Sr2La2O5 in Cmce, no. 64 was studied in r²SCAN, where its hole polaron level above the VBM equals 1.43 eV, its self-trapping energy EST of a hole equals 0.42 eV and its STH level depth on oxygen equals 1.43 eV.

TaS4(100) in P4/mcc, no. 124 was studied in r²SCAN, where its vacuum work function equals 5.6 eV.